r²SCAN+rVV10 gives ZrHf2SSe5 (space group P3m1) (under 0.5 GPa) a lowest q = 0 optical phonon frequency ν_opt (minus sign if imaginary) of 19.79 cm-1.
r2SCAN predicts that Nb5Mo (space group Cmmm) has a lowest q = 0 optical phonon frequency ν_opt (minus sign if imaginary) of 120.3 cm-1.